DFT results

Task: estimate the r²SCAN+rVV10 result for a free-standing (-111) slab of monoclinic (P21/c) ZrO2 with 6 cation layers (with 2 H2O taken up on each face, doped with 2 N for O and 1 O vacancy per 44 Å² cell, dopants in the second cation layer) (remark: not checked against measurements; sensitive to the arrangement of H; the k-mesh can miss a band edge).
Answer: ionisation energy at the face closer to the dopants 6.45 eV, ionization energy at the surface far from the dopants 6.22 eV, χ (dopant-side surface) 3.11 eV, electron affinity of the far surface 2.88 eV and calculated E_gap (counting any surface states) 3.34 eV

Task: estimate the one-shot HSE06 on r²SCAN+rVV10 orbitals and geometries result for a free-standing (100) film of 6 cation layers cut from polar orthorhombic (Pca21) ZrO2 (polar axis c, 1×2 cell, bare, doped with 1 Hf for Zr per 51 Å² cell, dopants in the outermost cation layer) (remark: not checked against measurements; the doped film is only metastable; the k-mesh can miss a band edge).
Answer: ionisation energy at the face closer to the dopants 8.33 eV, ionization energy at the surface far from the dopants 8.28 eV, χ (dopant-side surface) 3.17 eV, electron affinity of the far surface 3.12 eV and calculated E_gap (counting any surface states) 5.16 eV